## cubic Mg<sub>3</sub>Ti<sub>2</sub>Al<sub>18</sub> (Fd-3m, No. 227)
r²SCAN results
average linear CTE at 1000 K: 16.4 10⁻⁶/K